First-principles data

r²SCAN+rVV10 gives ethanol vapor adsorbed on unpassivated Re(0001) (associative (non-dissociative) adsorption at 0.95 nm⁻²) a d_min(O_ads-Re_surf) of 2.30 angstrom, a largest change in C–O bond distance upon adsorption of 0.028 angstrom and a largest change in C–H bond distance upon adsorption of 0.011 angstrom. r2SCAN gives interstitial Ar in Ta2N in P-31m (another low site, Ar next to 6 Ta and 8 N, 2.16 Å from the nearest ideal Ta site) a partial charge on argon from Bader analysis of -0.32 e and an Ar Bader volume of 13.1 Å^3. LAK on r²SCAN geometries gives an O atom (bonded to 2 Ga and 1 Zn; 3.91 Å from the defect) at interstitial H (charge -1; as H on metal; nearest metals Zn at 1.7 Å, Ga at 1.7 Å, Zn at 2.8 Å, Ga at 3.1 Å and Ga at 3.1 Å) in a-GaZnO (Ga:Zn = 5:1) (remark: such values missed their lab check; a learned potential made the glass; usually not the lowest form at this charge) a ¹⁷O quadrupole coupling constant (C_Q) of 5.35 MHz. optB88-vdW//rev-vdW-DF2 gives splitting of chemisorbed CH3CHCHC into adsorbed CH3CCHC and a hydrogen adatom on Al-terminated Ni2Al3(10-11) (remark: the same calculation in rev-vdW-DF2 missed its lab check) an activation barrier relative to the adsorbed reactant of 1.00 eV. LDA on r²SCAN+rVV10 geometries predicts that a free-standing (100) film of 6 cation layers cut from polar orthorhombic (Pca21) HfO2 (polar axis c, 1×2 cell, bare, doped with 1 Ca for Hf and 1 O vacancy per 51 Å² cell, dopants in the outermost cation layer) (remark: the same calculation in r2SCAN+rVV10 missed its lab check; the doped film is only metastable; the doped film is only metastable with the dopants in the middle; includes a rearrangement of a face with the dopants in the middle) has a ΔE_seg(Ca) relative to the middle of the film, < 0 if favorable of -1.501 eV per Ca. r2SCAN predicts that Mn at an interstitial site in molybdenum phosphide (MoP) in P-6m2, no. 187 (remark: not checked against measurements) has an E_sol(Mn) vs. bulk Mn of 4.10 eV. r2SCAN gives P trapped at a vacancy of Ti in TiAl3 in I4/mmm (P next to 3 Ti and 9 Al, one Al atom moved from its own site to a site of Ti) an energy quantum of the softest of the three localised phosphorus vibrations with the host held fixed of 21 meV, a second-lowest of the three local vibrational mode energies of P (host atoms fixed) of 33 meV and a highest of the three localised-mode energies of phosphorus (frozen host) of 34 meV. r2SCAN predicts that an H atom in an interstitial position near the boundary between monoclinic ZrO2(001) and amorphous SiO2 (1.5 Å into a-SiO2 from interface 1, 1 O neighbours at q = +1, 1 Si neighbours at q = -1, EF = E_VBM(m-ZrO2), vs. H2 molecules) (remark: one site in one model; includes a wider rearrangement of the stack; not checked against measurements) has an E_f (q = -1) of 3.92 eV. rev-vdW-DF2 gives the reaction CH3OH* → CH3O* + H* on Mo(321) precovered with 1.2 C6H6 per nm² (1.67 nm² cell) (remark: this method missed its lab check on clean surfaces' barriers; any barrier to entering the layer is left out) an Ea,app (from the gas-phase reactant) of -0.66 eV. LAK with a full core hole on r²SCAN geometries predicts that an O atom (neighbours Ga at 1.87 Å (which has 4 O), Ga at 1.91 Å (3 O), Ga at 1.95 Å (5 O); 3.55 Å from the defect) at an O vacancy (charge 0; the missing O was bonded to 4 Ga; nearest metals Ga at 2.0 Å, Ga at 2.1 Å, Ga at 2.3 Å, Ga at 2.3 Å and Ga at 3.1 Å) in Ga2O3 in the amorphous phase (1 eV smearing, energy calibration from the experimental ZnO peak position) (remark: such values missed their lab check; a learned potential made the glass) has a photon energy at which the O K-edge absorption cross section first reaches 0.25 Mb of 531.91 eV, a spectral centroid Ec of the oxygen K-edge absorption in the range 528 to 548 eV of 538.75 eV, an energy of the 1st of 2 peaks in the oxygen K-edge X-ray absorption spectrum of 535.4 eV and a hν at the 2nd of 2 O K-edge absorption maxima of 539.7 eV. HISS predicts that an O vacancy with added N near the interface of amorphous Al2O3 on amorphous InGaZnO4 (0.2 Å into the amorphous InGaZnO4 from interface 1) (remark: one site in one model; one charge is only metastable; the glass itself may hold the carrier; the defect moves or rebonds away from this site; includes a wider rearrangement of the stack; its depth differs with its charge; the same calculation in HSE06 missed its lab check) has a (+4/+3) charge transition level above the VBM of amorphous InGaZnO4 of 3.87 eV. HSE06 ΔSCF on r²SCAN+rVV10 geometries predicts that a C atom (in C6H18N3Ti; bonded to 3 H and N; one of 6 alike) of the adsorbed product of the step O-H* + Ti(NMe2)4 → O-Ti(NMe2)3* + HNMe2 on hydroxylated (111) surface of bixbyite-type In2O3 with a bridging OH coverage of 3.4 nm⁻² (adsorption density 0.56 nm⁻²) (remark: its lab check passed, but had no case like this; the product may have lower forms) has an EB(C 1s) (adsorbate-free surface E_vac = 0, calibrated to one experimental line) of 289.83 eV. HSE06 gives Ag at an interstitial site in 4H-silicon carbide (4H polytype, charge 0, spin 1/2, about Cs symmetry, nucleus: Si with 4 C at 1.87 to 1.90 Å and 1 Si at 2.55 Å, 2.55 Å from the atom with the most spin, mean of 2 alike) (remark: this charge is never the stable one) an integrated spin magnetization in the atom's Voronoi volume of 0.039 electrons, a s-orbital spin population in the atom's PAW sphere of 0.003 electrons, a site-projected net spin of p character (PAW sphere) of -0.001 electrons and a d-orbital spin population in the atom's PAW sphere of 0.011 electrons. harmonic transition-state theory on rev-vdW-DF2 predicts that the reaction CH3C(CH2)OH* → CH3C(CH)OH* + H* on Ir(100) (remark: this method missed its lab check on barriers) has a log₁₀ of the forward rate constant kf (s⁻¹) at 200 °C of 10.6, a log₁₀ of the forward rate constant kf (s⁻¹) at 300 °C of 11.0, a log₁₀ of the forward rate constant kf (s⁻¹) at 400 °C of 11.3, a log10 of the reverse rate coefficient in s⁻¹ per surface site at 300 °C, for unit coverages of the reacting species of 7.3 and a log10 of the reaction probability per incident gas molecule at 300 °C of 0.0. CCSD(T)//ωB97X-D3(BJ) predicts that gaseous GaMe2(PH3) (name: dimethyl(phosphine)gallium) (remark: not checked against measurements) has an adiabatic electron affinity for forming the anion as weakly bound fragments of 0.91 eV and a vertical detachment energy of the anion (weakly bound fragments) of 1.47 eV. RPBE//rev-vdW-DF2 predicts that SiBr3N(CH3)2(ads) → SiBr2N(CH3)2(ads) + Br(ads) on C54-TiSi2(131) (Si/Ti termination, a < b < c) (remark: not checked against measurements; a bond is so stretched that an adsorbate may be little more than its pieces) has a reaction energy with each species adsorbed separately of -2.17 eV.